Computed values

Sr2ScGaTe5 (Cmc21)
functional: r²SCAN+rVV10
electron DOS mass m$_{de}$: 0.75 m_e
CB effective density of states at 300 K: 1.6e+19 cm^-3
CB1–CB2 separation: 0.23 eV
m$_{h}$: 0.95 m_e
m$_{dh}$*: 1.6 m_e
valence band effective density of states N$_{v}$ at 300 K: 5.3e+19 cm^-3

Ca$_{4}$RhAg$_{2}$ (R-3m, No. 166)
functional: DFT-r2SCAN
formation energy per atom: -0.26 eV atom⁻¹

Sr$_{3}$Rh (Cmcm, No. 63)
functional: r²SCAN+rVV10
Bader volume averaged over Sr sites: 31.5 Å3
Bader volume averaged over Rh sites: 52.0 Å3

PtB$_{2}$S$_{4}$O$_{16}$ (P-1, No. 2)
functional: r²SCAN+rVV10
average QTAIM charge of Pt: 1.08 e
average QTAIM charge of B: 2.46 e
average QTAIM charge of S: 4.04 e
average QTAIM charge of O: -1.39 e

platinum monoboride (PtB) (P-3m1, No. 164)
functional: DFT-r2SCAN
Pt 5d projected DOS at the Fermi level (states/eV per Pt atom): 0.078
B 2p projected DOS at the Fermi level (states/eV per B atom): 0.037

Rb$_{5}$HCl$_{4}$ (Immm, No. 71)
functional: r²SCAN+rVV10
average QTAIM charge of Rb: 0.84 e
average QTAIM charge of H: -0.78 e
average QTAIM charge of Cl: -0.85 e

CaAuGa$_{4}$ (Cmcm, No. 63)
functional: DFT-r2SCAN
Ca 3d projected DOS at the Fermi level (states/eV per Ca atom): 0.19
Au 5d projected DOS at the Fermi level (states/eV per Au atom): 0.058
Ga 4s projected DOS at the Fermi level (states/eV per Ga atom): 0.058
Ga 4p projected DOS at the Fermi level (states/eV per Ga atom): 0.19

CoNiGa$_{2}$ (P4/mmm, No. 123)
functional: DFT-r2SCAN
net magnetization: 0.29 μB/atom

Sc$_{2}$PtSi (P2$_{1}$/m, No. 11)
functional: DFT-r2SCAN
plasma energy: 2.13 eV
root-mean-square Fermi velocity: 4.40 ×10⁵ m/s
electrical resistivity times electron MFP: 52.8 ×10⁻¹⁶ Ω m²
minimum unscreened plasma frequency: 0.82 eV
Drude plasma energy (maximum over directions): 3.27 eV
ρ$_{0λ}$ along the best axis: 25.3 ×10⁻¹⁶ Ω m²

molybdenum sulfoselenide (MoSeS) (P-3m1, No. 164)
functional: r²SCAN+rVV10
second-order elastic constant C$_{11}$: 204 GPa
second-order elastic constant C$_{12}$: 54.2 GPa
second-order elastic constant C$_{13}$: 14.2 GPa
second-order elastic constant C$_{33}$: 38.7 GPa
second-order elastic constant C$_{44}$: 8.2 GPa
second-order elastic constant C$_{14}$: -0.5 GPa

AuHg$_{3}$Br (R-3m, No. 166)
functional: r²SCAN+rVV10
Im ε$_{inter}$ at ħω = 3 eV: 7.8
Im ε$_{inter}$ at ħω = 5 eV: 5.9

K$_{2}$CdHfSe$_{4}$ (P2/m, No. 10)
functional: DFT-HSE06
computed minimum direct band gap: 1.55 eV
computed fundamental gap including spin–orbit effects: 1.43 eV
computed minimum direct band gap with spin-orbit coupling: 1.55 eV